Computed values

We ran r2SCAN+rVV10 and PBEsol+U on 2H-chromium disulfide (P6<sub>3</sub>/mmc, no. 194) and found that its strongest infrared line wavenumber is 399 cm^-1, its integrated IR intensity (strongest peak) is 260 km/mol, its total IR intensity is 262 km/mol and its wavenumber of the highest-lying longitudinal polar phonon is 460 cm^-1. When tetragonal Cu<sub>2</sub>InBS<sub>4</sub> (I-4, no. 82) is calculated with r2SCAN, the mass-specific isochoric heat capacity at 298 K is 0.447 J g⁻¹ K⁻¹. We ran r2SCAN on rhombohedral Sr<sub>2</sub>Hf<sub>7</sub>O<sub>16</sub> (R-3, no. 148) and found that its Δa/a<sub>0</sub> in percent at a ΔV/V<sub>0</sub> of 1% is 0.34 and its percentage change in lattice constant c for a volume change of 1% is 0.32. We ran r2SCAN+rVV10 on cubic barium chloride (Fm-3m, no. 225) and found that its NN Ba–Cl separation is 3.16 Å. When positive charge carriers (holes) in orthorhombic Ca<sub>2</sub>ZrO<sub>4</sub> (Pbam, no. 55) is calculated with HSE06 + spin-orbit coupling, the thermoelectric power (TEP) at room temperature with doping of 1e+18 per cubic centimetre is 700 μV/K, the thermoelectric power (TEP) at room temperature with doping of 1e+19 per cubic centimetre is 502 μV/K, the thermoelectric power (TEP) at room temperature with doping of 1e+20 per cubic centimetre is 306 μV/K and the thermoelectric power (TEP) at room temperature with doping of 1e+21 per cubic centimetre is 125 μV/K. When positive charge carriers (holes) in stannite Cu<sub>2</sub>ZnSiTe<sub>4</sub> is calculated with HSE06 + spin-orbit coupling, the thermoelectric power (TEP) at 600 K with doping of 1e+18 per cubic centimetre is 526 μV/K, the thermoelectric power (TEP) at 600 K with doping of 1e+19 per cubic centimetre is 331 μV/K, the thermoelectric power (TEP) at 600 K with doping of 1e+20 per cubic centimetre is 156 μV/K and the thermoelectric power (TEP) at 600 K with doping of 1e+21 per cubic centimetre is 60 μV/K. We ran r2SCAN and r2SCAN+rVV10 on monoclinic LiAuI<sub>4</sub> (P2<sub>1</sub>/c, no. 14) and found that its static dielectric constant κ is 12. When rhombohedral TlPrTe<sub>2</sub> (R-3m, no. 166) is calculated with HSE06, the Seebeck coefficient S<sub>a</sub> of the undoped material at 600 K is 107 μV/K, the Seebeck coefficient S<sub>a</sub> of the undoped material at 900 K is 37 μV/K, the intrinsic Seebeck coefficient along the c axis at 600 K is 745 μV/K and the intrinsic Seebeck coefficient along the c axis at 900 K is 532 μV/K.